{"formula": "monoclinic AuIrBa4Br2", "sg": "No. 10", "xc": "r2SCAN+rVV10", "barium 5p occupation number per atom": 6.0, "occupied Ba 5p band center relative to the Fermi level [eV]": -14.15, "iridium 5d occupation number per atom": 8.9, "occupied Ir 5d band center relative to the Fermi level [eV]": -1.75, "gold 5d occupation number per atom": 9.8, "occupied Au 5d band center relative to the Fermi level [eV]": -4.97}
{"formula": "hexagonal In3PtMg3", "sg": "No. 194", "xc": "r2SCAN meta-GGA", "ρλ product along the least favorable axis [×10⁻¹⁶ Ω m²]": 16.2}
{"formula": "tetragonal Pd2Ti2Hf", "sg": "No. 139", "xc": "r2SCAN meta-GGA", "μ_0M [T]": 0.041, "spin polarization at E_F [%]": -7}
{"formula": "triclinic C24H28B2CaN16O2", "sg": "No. 2", "xc": "r2SCAN+rVV10", "bulk modulus B_0 [GPa]": 14}
{"formula": "cubic NiCoTiSi", "sg": "No. 216", "xc": "r2SCAN meta-GGA", "fractional change in magnetic moment per fractional change in volume": 1.42, "bulk modulus −V(∂P/∂V) [GPa]": 202}
{"formula": "Li3TmSc2Se6", "sg": "C2/m", "xc": "r2SCAN shifted to the HSE06 gap", "remark": "4f levels left out", "calculated absorption onset energy minus bandgap [eV]": 0.88, "direct absorption onset at α = 10 μm⁻¹ [eV]": 3.16, "direct-transition absorption coefficient α(589 nm) [per μm]": 0.00, "ideal solar cell efficiency η (thickness L = 0.5 μm, direct absorption) [%]": 2.9}
{"formula": "monoclinic C15H7NO3", "sg": "No. 4", "xc": "r2SCAN+rVV10", "main component V_zz of the EFG tensor at N [×10²¹ V/m²]": -6.06, "η of the EFG at N": 0.21, "magnitude of the N quadrupole coupling constant [MHz]": 2.99, "highest N NQR frequency [MHz]": 2.40}
{"formula": "monoclinic GaIn5S6", "sg": "No. 11", "xc": "r2SCAN meta-GGA", "volume per atom [Å³/atom]": 25.1}
{"formula": "tetragonal PtY2BaO5", "sg": "No. 127", "xc": "r2SCAN meta-GGA", "electron effective mass for density of states calculations [m_e]": 6.5, "effective density of states in the conduction band at 300 K [cm⁻³]": 4.2e+20, "spacing of the two lowest CBs [eV]": 0.00, "valence-band hole effective mass [m_e]": 2.7, "density of states effective mass of holes [m_e]": 5.9, "effective density of states for holes at T = 300 K [cm⁻³]": 3.6e+20}
{"formula": "triclinic Np2LiNa3O6", "sg": "No. 2", "xc": "r2SCAN meta-GGA", "electron effective mass in a direction tilted 19 degrees from the perpendicular to the ab plane [m_e]": 8.2}
{"formula": "tetragonal Al4Ga3AgBa2", "sg": "No. 115", "xc": "r2SCAN meta-GGA", "σ_abs/V for a small spherical nanoparticle in water at λ = 400–700 nm [μm²/μm³]": 12, "σ_abs/V for a small spherical nanoparticle in water at λ = 700–1350 nm [μm²/μm³]": 5.5}
{"formula": "MnHP2O7", "sg": "P21/c", "xc": "r2SCAN+U", "formation energy [eV atom⁻¹]": -2.20}
{"formula": "trigonal Cu2CaSrSi2", "sg": "No. 164", "xc": "r2SCAN meta-GGA", "volume per atom [Å³/atom]": 21.3}
{"formula": "orthorhombic Al2HfSc", "sg": "No. 65", "xc": "r2SCAN meta-GGA", "Sc 3d projected DOS at the Fermi level (states/eV per Sc atom)": 0.78, "Hf 5d projected DOS at the Fermi level (states/eV per Hf atom)": 0.94, "Al 3p projected DOS at the Fermi level (states/eV per Al atom)": 0.25}
{"formula": "monoclinic IrFeSc4", "sg": "No. 15", "xc": "r2SCAN meta-GGA", "net spin moment [μB per atom]": 0.00}
{"formula": "V5Mo4Cr", "sg": "P4/mmm", "xc": "r2SCAN meta-GGA", "ρλ product along the least favorable axis [×10⁻¹⁶ Ω m²]": 10.1, "degree of transport spin polarisation [%]": 4}
{"formula": "Sr2Rh5As4", "sg": "Fmmm", "xc": "r2SCAN meta-GGA", "colour parameter L*": 74, "a*": 1, "b*": 4, "CIE 1976 a,b chroma": 4}
{"formula": "hexagonal Ga4Ta5", "sg": "No. 193", "xc": "r2SCAN meta-GGA", "ε_2 at 3 eV excluding the intraband (Drude) term": 15, "ε_2 at 5 eV excluding the intraband (Drude) term": 11}
{"formula": "KBrF", "sg": "I4/mmm", "xc": "r2SCAN+rVV10 shifted to the HSE06 gap", "zero-frequency electronic refractive index": 1.76, "electronic contribution to the dielectric constant": 3.11, "n at 589 nm": 1.82, "birefringence in the long-wavelength limit": 0.626, "589 nm birefringence": 0.733, "direct absorption onset at α = 1 μm⁻¹ [eV]": 4.66}
{"formula": "rhombohedral HfAg6F12", "sg": "No. 148", "xc": "r2SCAN meta-GGA", "bulk modulus B_0 [GPa]": 60}
{"formula": "monoclinic Al4Sc4Y5", "sg": "No. 12", "xc": "r2SCAN meta-GGA", "Fermi-level density of states [per eV per atom]": 0.78}
{"formula": "KCuGa2Cl8", "sg": "P-3", "xc": "r2SCAN+rVV10", "E above hull [meV/atom]": 28, "atomization energy per atom [eV atom⁻¹]": 3.25, "volumetric mass density [g cm⁻³]": 2.99}
{"formula": "La2CrGa6", "sg": "Fm-3m", "xc": "r2SCAN+SOC", "MAE density [MJ/m³]": 0.089, "magnetic anisotropy energy (MAE) [meV per magnetic atom]": 0.10}
{"formula": "monoclinic Ag2HfB2O6", "sg": "No. 12", "xc": "HSE06 hybrid DFT", "calculated smallest direct gap [eV]": 3.17, "calculated band gap including spin-orbit coupling [eV]": 2.94, "calculated SOC-corrected minimum direct gap [eV]": 3.16}
{"formula": "ZrTi2Rh2In3", "sg": "Amm2", "xc": "r2SCAN meta-GGA", "single-crystal elastic constant C44 [GPa]": 60.9, "single-crystal elastic constant C55 [GPa]": 62.2, "single-crystal elastic constant C66 [GPa]": 63.5}
{"formula": "trigonal PuLaBaO6", "sg": "No. 163", "xc": "r2SCAN meta-GGA", "E above hull [meV/atom]": 77, "atomization energy per atom [eV atom⁻¹]": 5.90, "volumetric mass density [g cm⁻³]": 6.21, "formation energy with SOC [eV atom⁻¹]": -3.059}
{"formula": "monoclinic Ba6Sb2PCl3", "sg": "No. 12", "xc": "r2SCAN+rVV10", "formation energy [eV atom⁻¹]": -1.94}
{"formula": "monoclinic SnRu2La4", "sg": "No. 9", "xc": "r2SCAN meta-GGA", "volume per atom [Å³/atom]": 28.4}
{"formula": "tetragonal Y5Se4S", "sg": "No. 139", "xc": "r2SCAN meta-GGA", "nearest-neighbour bond length d(Y–S) [angstrom]": 2.69, "nearest-neighbour bond length d(Y–Se) [angstrom]": 2.86}
{"formula": "orthorhombic RhSrC2", "sg": "No. 38", "xc": "r2SCAN meta-GGA", "visible light transmittance of a 10 nm film [%]": 29, "hyperbolic bandwidth [eV]": 0.76, "mean ε2 over 800–2500 nm (interband only, no Drude term)": 2.4}
{"formula": "La4NiAg", "sg": "P21/m", "xc": "r2SCAN meta-GGA", "shear modulus of elasticity [GPa]": 14.1, "modulus of elasticity [GPa]": 37.0, "Poisson coefficient": 0.31, "volumetric mass density [g cm⁻³]": 6.60, "bulk modulus −V(∂P/∂V) [GPa]": 31.7, "Ranganathan–Ostoja-Starzewski anisotropy index": 0.63}
{"formula": "Fe5Ga3", "sg": "Cmmm", "xc": "r2SCAN meta-GGA", "volume per atom [Å³/atom]": 12.7}